compound & symmetry & system & functional & result \\
\hline
ordered Ba$_{0.5}$Ca$_{0.5}$O & No. 62 & substitutional nitrogen impurity at the oxygen site (N$_\text{O}$), crystallographic site 4c, frac. coords. [0.22, 0.25, 0.48] & r2SCAN with HSE06 band edges & unpaired electrons (charge +3) 2; unpaired electrons (charge +2) 1; unpaired electrons (charge +1) 0.00; unpaired electrons (charge 0) 1; unpaired electrons (charge -1) 0.00 \\
SnBiSbO$_6$ & No. 149 & substitutional nitrogen impurity at the oxygen site (N$_\text{O}$) & r2SCAN with HSE06 band edges & emission width at 300 K (electron capture at charge 0) 0.61 eV \\